At the LAK on r²SCAN geometries level, an O atom (bonded to 3 In and 1 Ga at 1.87 to 2.40 Å) in amorphous InGaZnO4 (cooled at 3 K/ps) (defect-free, quenched sample 1) (remark: such values missed their lab check; a learned potential made the glass; the sign means little, as η is near 1) shows a C_Q (e²qQ/h) of ¹⁷O of 1.93 MHz.